Computed values

tetragonal Au1 La2 Li1 O2 Se2 [P-4m2], neutral Au vacancy (VAu), 32-atom cell by HSE06 → calculated max. energy gap near EF 2.332 eV, calculated E_LUMO − E_HOMO 0.000 eV
orthorhombic As1 F1 O1 [Pna21], Si-for-As substitution (SiAs), 1 in 8 by GW (G0W0@r2SCAN) → calculated max. energy gap near EF 4.584 eV, calculated E_LUMO − E_HOMO 4.584 eV